DFT results

Zn2InSbO6 (R3, no. 146) | r²SCAN | mass per unit volume 6.79 g/cc | cohesive energy Ec 4.17 eV/atom
Cu2CdGeTeSe3 (Cm, no. 8) | r2SCAN+rVV10 | mass per unit volume 5.84 g/cc | energy relative to competing phases 17 meV/atom | cohesive energy Ec 3.37 eV/atom
In2SeS2 (I41md, no. 109) | r²SCAN | mass per unit volume 3.96 g/cc | energy relative to competing phases 42 meV/atom | cohesive energy Ec 3.35 eV/atom
Nb2ReMn3 (P63/mmc) | r²SCAN | mass per unit volume 10.03 g/cc | energy relative to competing phases 25 meV/atom | cohesive energy Ec 5.10 eV/atom | Fermi-level density of states 0.88 per eV per atom
Hf3SiN (Cmcm, no. 63) | r²SCAN | mass per unit volume 12.13 g/cc | cohesive energy Ec 6.96 eV/atom | Fermi-level density of states 0.398 per eV per atom
ScHf5N5 (C2/m, no. 12) | r²SCAN | mass per unit volume 12.12 g/cc | energy relative to competing phases 32 meV/atom | cohesive energy Ec 7.25 eV/atom | Fermi-level density of states 0.34 per eV per atom
Ga2GeSe (I-42d, no. 122) | r²SCAN | mass per unit volume 5.08 g/cc | energy relative to competing phases -8 meV/atom | cohesive energy Ec 3.37 eV/atom
Ag2ZnSiTeSe3 (Cm) | r2SCAN+rVV10 | mass per unit volume 5.59 g/cc | energy relative to competing phases 86 meV/atom | cohesive energy Ec 3.27 eV/atom